Compound	Symmetry	System	Theory	Remark	Result
BAlNSb	R3m, no. 160	under 4 GPa	DFT-PBEsol	doubtful	mean Fermi velocity 11.39 10⁵ m/s
Ta2ZnSn	Pmmm	+0.8% biaxial strain in the (001) plane	DFT (LDA)	doubtful	mean Fermi velocity 4.347 10⁵ m/s
LiBi intermetallic	P4/mmm, no. 123	under 4 GPa	DFT (r2SCAN)	-	mean Fermi velocity 15.39 10⁵ m/s
CoPtOSe	R3m, no. 160	+0.75% [1-100] uniaxial strain	DFT-PBE	-	mean Fermi velocity 3.148 10⁵ m/s; energy relative to the unstrained cell 0.221 meV/atom; uniaxial stress, positive in tension 0.822 GPa